r²SCAN run on orthorhombic CuTa2O6 (Pmmm, #47) finished: nearest-neighbour Ta–O distance = 1.92 Å, nearest-neighbour Cu–O distance = 1.96 Å
r2SCAN+U run on CaV2O4 (Fddd) finished: nearest-neighbour V–O distance = 2.01 Å, nearest-neighbour Ca–O distance = 2.19 Å
r²SCAN run on TaV2Sn (P4/mmm) finished: nearest-neighbour Ta–V distance = 2.78 Å, nearest-neighbour V–Sn distance = 2.78 Å
r²SCAN run on PdAsS (Pmn2_1, #31) finished: nearest-neighbour As–S distance = 2.27 Å, nearest-neighbour Pd–S distance = 2.47 Å
r²SCAN run on TiMn12 (P-4m2, #115) finished: minimum Mn–Mn interatomic distance = 2.47 Å, nearest-neighbour Ti–Mn distance = 2.91 Å
r²SCAN run on ordered Sr0.8Ca0.2 (R-3m, #166) finished: nearest-neighbour Sr–Ca distance = 4.14 Å, minimum Sr–Sr interatomic distance = 4.24 Å
r²SCAN run on Cu6Zn3Ge (P2_1/m, #11) finished: nearest-neighbour Cu–Ge distance = 2.50 Å, minimum Cu–Cu interatomic distance = 2.52 Å, nearest-neighbour Cu–Zn distance = 2.56 Å
r²SCAN run on high-pressure UO3 finished: nearest-neighbour U–O distance = 1.84 Å
r²SCAN run on NaSnO(AsO4) (C2/c, #15) finished: nearest-neighbour As–O distance = 1.69 Å, nearest-neighbour Sn–O distance = 1.95 Å, nearest-neighbour Na–O distance = 2.24 Å
r2SCAN+rVV10 run on Si2C3H6Cl4 (P-1, #2) finished: nearest-neighbour C–H distance = 1.09 Å, nearest-neighbour Si–C distance = 1.84 Å, nearest-neighbour Si–Cl distance = 2.05 Å
r2SCAN+rVV10 run on Ba2Rh2Sb (C2/c, #15) finished: nearest-neighbour Rh–Sb distance = 2.68 Å, nearest-neighbour Ba–Rh distance = 3.20 Å
r²SCAN run on LiCa2Zn2P3 (P63/mmc) finished: nearest-neighbour Li–P distance = 2.36 Å, nearest-neighbour Zn–P distance = 2.46 Å, nearest-neighbour Ca–P distance = 2.95 Å
r²SCAN run on LiTiCoH6 (F-43m, #216) finished: nearest-neighbour Co–H distance = 1.55 Å, nearest-neighbour Li–H distance = 2.20 Å, nearest-neighbour Ti–H distance = 2.20 Å
r²SCAN run on VFe14Ge (Cmmm, #65) finished: minimum Fe–Fe interatomic distance = 2.45 Å, nearest-neighbour Fe–Ge distance = 2.49 Å, nearest-neighbour V–Fe distance = 2.49 Å
r²SCAN run on MgRh2Al (P4/mmm) finished: nearest-neighbour Rh–Al distance = 2.57 Å, nearest-neighbour Mg–Rh distance = 2.68 Å
r²SCAN run on PaUSbN2 (I4mm, #107) finished: nearest-neighbour Pa–N distance = 2.25 Å, nearest-neighbour U–N distance = 2.31 Å, nearest-neighbour U–Sb distance = 3.40 Å
r2SCAN+U run on Mg2MnPuO6 (R3, #146) finished: nearest-neighbour Mn–O distance = 1.94 Å, nearest-neighbour Mg–O distance = 2.02 Å, nearest-neighbour Pu–O distance = 2.16 Å
r²SCAN run on NdCuAl3 (I4mm, #107) finished: nearest-neighbour Cu–Al distance = 2.38 Å, nearest-neighbour Nd–Al distance = 3.14 Å
r²SCAN run on ZrNi2Ir (P4/mmm, #123) finished: minimum Ni–Ni interatomic distance = 2.69 Å, nearest-neighbour Zr–Ir distance = 2.69 Å
r²SCAN run on MgAg5Zn2Ga (Cmc2_1, #36) finished: nearest-neighbour Ag–Ga distance = 2.64 Å, nearest-neighbour Mg–Ag distance = 2.74 Å, nearest-neighbour Ag–Zn distance = 2.77 Å
r²SCAN run on Ba7SiO4(BO3)3Br (P6_3mc, #186) finished: nearest-neighbour B–O distance = 1.37 Å, nearest-neighbour Si–O distance = 1.63 Å, nearest-neighbour Ba–O distance = 2.64 Å, nearest-neighbour Ba–Br distance = 3.33 Å
r²SCAN run on YPd2Zn (P63/mmc) finished: nearest-neighbour Pd–Zn distance = 2.62 Å, nearest-neighbour Y–Pd distance = 2.94 Å
r²SCAN run on Y2AgAl8 (P4/mmm) finished: nearest-neighbour Ag–Al distance = 2.61 Å, minimum Al–Al interatomic distance = 2.92 Å, nearest-neighbour Y–Al distance = 2.98 Å
r2SCAN+rVV10 run on La2MgBi5 (Cmmm, #65) finished: nearest-neighbour Mg–Bi distance = 3.20 Å, nearest-neighbour La–Bi distance = 3.38 Å
r²SCAN run on Th5AsS4 (Immm, #71) finished: nearest-neighbour Th–S distance = 2.86 Å, nearest-neighbour Th–As distance = 2.89 Å
r²SCAN run on V3CrAl2 (Cmmm) finished: minimum Cr–Cr interatomic distance = 2.48 Å, minimum V–V interatomic distance = 2.61 Å, minimum Al–Al interatomic distance = 2.62 Å, nearest-neighbour Cr–Al distance = 2.74 Å
r2SCAN+rVV10 run on C4H3N3O4 (P2_1/c, #14) finished: nearest-neighbour H–N distance = 1.03 Å, nearest-neighbour C–H distance = 1.08 Å, nearest-neighbour C–O distance = 1.22 Å, nearest-neighbour O–N distance = 1.23 Å, minimum C–C interatomic distance = 1.37 Å
r²SCAN run on AuInGa (P4/nmm, #129) finished: nearest-neighbour Au–Ga distance = 2.66 Å, nearest-neighbour Au–In distance = 2.85 Å
r2SCAN+rVV10 run on C24H12Cl4N4O2S8 (P-1, #2) finished: nearest-neighbour H–N distance = 1.04 Å, nearest-neighbour C–H distance = 1.08 Å, nearest-neighbour C–O distance = 1.26 Å, nearest-neighbour C–N distance = 1.33 Å, minimum C–C interatomic distance = 1.34 Å, nearest-neighbour C–Cl distance = 1.72 Å
r2SCAN+rVV10 run on C10H20N4O4S (P-1) finished: nearest-neighbour H–N distance = 1.02 Å, nearest-neighbour C–H distance = 1.09 Å, nearest-neighbour H–O distance = 1.20 Å, nearest-neighbour C–O distance = 1.23 Å, nearest-neighbour C–N distance = 1.32 Å, nearest-neighbour C–S distance = 1.68 Å
r2SCAN+rVV10 run on C7H6O3S (P2_1/c, #14) finished: nearest-neighbour C–H distance = 1.08 Å, nearest-neighbour C–O distance = 1.23 Å, minimum C–C interatomic distance = 1.37 Å, nearest-neighbour C–S distance = 1.71 Å
r2SCAN+rVV10 run on Ni2Te3 (R-3m, #166) finished: nearest-neighbour Ni–Te distance = 2.51 Å